Calculated properties

B at the Σ7 (321)[-111] symmetric tilt grain boundary in bcc W, interstitial, 2.66 solute atoms per nm² by PBEsol + SOC + Landauer transport (remark: the same calculation in r2SCAN missed its lab check on pure metals' clean boundaries; the solute changed the boundary's structure; may not be converged) -> segregation-induced change in GB specific resistance 0.19 fΩ m², resistance–area product (RA) 1.47 fΩ m², mean electron reflectivity 53.3 %, ballistic Landauer conductance per unit area 0.3626 ×10¹⁵ S/m²
interstitial C at the Σ11 (113)[1-10] symmetric tilt grain boundary in fluorite CoSi2, areal solute density 2.13 atoms/nm² by LAK + Landauer transport (remark: the same calculation in r2SCAN missed its lab check on pure metals' clean boundaries; may not be converged) -> segregation-induced change in GB specific resistance 0.3 fΩ m², resistance–area product (RA) 2.36 fΩ m², mean electron reflectivity 65.2 %, ballistic Landauer conductance per unit area 0.2766 ×10¹⁵ S/m²